Simulation summary

C16H16Cl2N4 (P-1, No. 2)
functional: r²SCAN+rVV10
calculated band gap: 2.91 eV

HfZr3O8 (P1, No. 1)
functional: GW (G₀W₀@r²SCAN)
calculated band gap: 5.89 eV

Fe4RhPt (Cmmm)
functional: r2SCAN
calculated band gap: 0.00 eV

CsLaNb2O7 (P4/mmm)
functional: GW (G₀W₀@r²SCAN)
calculated band gap: 3.41 eV